Simulation summary

Formula  System  Theory  Remark  Result
clean Ru(0001)  reaction HfI4 → HfI3* + I* at a full inhibitor layer of trimethoxy(propyl)silane (bound by Si(nPr)(OMe)3 → SiC6H15O3* + ½ H2; 1.9 per nm²), supercell area of 1.57 nm²  rev-vdW-DF2//r2SCAN+rVV10  not checked against measurements; the inhibitors move aside, over an unknown barrier; the top may be a constrained point on the way into the layer  transition-state energy (relative to the separated reactants) -0.53 eV; shift of the transition-state energy by the inhibitor (inhibited less uninhibited surface, each at its best site) 4.40 eV
clean Cu(111)  reaction HfI4 → HfI4* (between the inhibitors) at a full inhibitor layer of acetylacetone (enol) (bound by Hacac → C5H7O2* + ½ H2; 2.7 per nm²), supercell area of 1.48 nm²  r2SCAN+rVV10  not checked against measurements; the inhibitors move aside, over an unknown barrier; the top may be a constrained point on the way into the layer  transition-state energy (relative to the separated reactants) -0.34 eV; activation barrier (from the adsorbed state) 0.17 eV
bare Mo(110)  reaction MoO2Br2 → MoO2Br* + Br* at a full inhibitor layer of bis(dimethylamino)dimethylsilane (bound by SiMe2(NMe2)2 → SiC6H17N2* + ½ H2; 2.0 per nm²), less one molecule per cell,, 1.54 nm² cell  r2SCAN+rVV10  not checked against measurements; an unconfirmed saddle  transition-state energy (relative to the separated reactants) -5.54 eV; activation barrier (from the adsorbed state) 0.43 eV
F-terminated α-cristobalite SiO2(101) (4.9 F nm⁻²)  etch step (*O)3SiF + Cl(g) → (*O)2SiClF + *O• (Cl• breaking the Si-O back bond, from the Si side), in-plane cell area of 1.63 nm²  HSE06-D3(BJ)//r2SCAN+rVV10 with a ωB97M-V cluster correction  r2SCAN+rVV10 missed its lab check on barriers; a lower path may exist; semilocal DFT tends to lower or remove radicals' barriers; without the halogen atom's spin-orbit coupling  transition-state energy (relative to the separated reactants) 1.59 eV
clean W(110)  reaction MoO2(acac)2 → C10H13MoO6* + H* (by C-H scission; MoO2(acac)2 = bis(acetylacetonato)dioxomolybdenum) at a full inhibitor layer of aniline (bound by aniline → C6H6N* + ½ H2; 2.0 per nm²), less one molecule per cell,, supercell area of 1.48 nm²  r2SCAN+rVV10  not checked against measurements  transition-state energy (relative to the separated reactants) -5.70 eV; activation barrier (from the adsorbed state) 0.26 eV; shift of the transition-state energy by the inhibitor (inhibited less uninhibited surface, each at its best site) 0.61 eV; reaction energy (from the separated reactants to the adsorbed products) -6.68 eV
amorphous Al2O3 with 7.2 OH per nm²  reaction Mo(CO)6 → Mo(CO)5* + CO at a full inhibitor layer of (dimethylamino)trimethylsilane (bound by SiMe3(NMe2) + H* → SiC3H9* + C2H7N; 2.7 per nm²), less one molecule per cell,, 1.11 nm² cell  r2SCAN+rVV10  not checked against measurements; one patch of a glass that a learned potential made; the slab has a lower form  transition-state energy (relative to the separated reactants) 0.60 eV; activation barrier (from the adsorbed state) 1.29 eV; reaction energy (from the separated reactants to the adsorbed products) -0.26 eV; reaction energy (from the separated reactants to the separated products) 0.04 eV
a-HfO2 slab with 6.7 surface OH per nm²  reaction Mo(C6H6)2 → Mo(C6H6)* + C6H6, supercell area of 1.19 nm²  optB88-vdW//r2SCAN+rVV10  r2SCAN+rVV10 missed its lab check on barriers; a lower path may exist; a structure isn't fully relaxed; one patch of a glass that a learned potential made; the saddle covers only part of the step; the saddle may be that of another motion  transition-state energy (relative to the separated reactants) 0.37 eV
bare TiN(100)  reaction Ru(EtCp)(dmpd) → Ru(EtCp)* + dmpd* (Ru(EtCp)(dmpd) = (2,4-dimethylpentadienyl)(ethylcyclopentadienyl)ruthenium) at a full inhibitor layer of acetylacetone (enol) (bound by Hacac → C5H7O2* + ½ H2; 3.4 per nm²), 1.78 nm² cell  r2SCAN+rVV10  not checked against measurements; a surface atom is drawn up, over an unknown barrier; from a constrained structure, not a true saddle; its electronic state is in doubt  transition-state energy (relative to the separated reactants) 6.58 eV; activation barrier (from the adsorbed state) 7.19 eV; shift of the transition-state energy by the inhibitor (inhibited less uninhibited surface, each at its best site) 6.50 eV
amorphous Si3N4 film surface with NH2 and NH site densities of 4.3 and 4.3 nm⁻², respectively  reaction Ru(dmbd)(CO)3 → RuC9H10O3(NH2)* (in which the surface's Si-N bond parts, with what it took from the surface in brackets; Ru(dmbd)(CO)3 = tricarbonyl(2,3-dimethylbutadiene)ruthenium) at a full inhibitor layer of acetic acid (bound by AcOH + NH2* → C2H3O2* + NH3; 4.3 per nm²), supercell area of 1.16 nm²  HSE06-D3(BJ)//r2SCAN+rVV10  not checked against measurements; its edge-sharing tetrahedra may be unusually reactive; one patch of a glass that a learned potential made; the slab has a lower form  transition-state energy (relative to the separated reactants) 0.96 eV; activation barrier (from the adsorbed state) 1.66 eV; shift of the transition-state energy by the inhibitor (inhibited less uninhibited surface, each at its best site) 0.05 eV; reaction energy (from the separated reactants to the adsorbed products) -0.59 eV
amorphous WO3 with 4.1 OH per nm² (a model of tungsten's native oxide)  reaction O-[C3H9Si]* + MoO2Cl2 → O-MoOCl2(O[C3H9Si])* at a full inhibitor layer of (dimethylamino)trimethylsilane (bound by SiMe3(NMe2) + H* → SiC3H9* + C2H7N; 2.7 per nm²), less one molecule per cell,, 1.46 nm² cell  r2SCAN+rVV10  not checked against measurements; one patch of a glass that a learned potential made  transition-state energy (relative to the separated reactants) 0.70 eV; activation barrier (from the adsorbed state) 1.45 eV; reaction energy (from the separated reactants to the adsorbed products) -0.81 eV